DFT results

| Formula | Symmetry | Theory | Result |
|---|---|---|---|
| OsNaAsO6 | P312 | r2SCAN | calculated smallest direct gap 0.36 eV |
| Hf4Gd2O11 | C222 | r2SCAN | calculated electronic band gap 3.8 eV |